Simulation summary

TiGeTe₄, Te_Ti[0] defect in a sheet, 36-atom supercell, elemental reference states by HSE06 (remark: doubtful: it includes the strain energy of another functional's geometry) -> defect formation energy 3.77 eV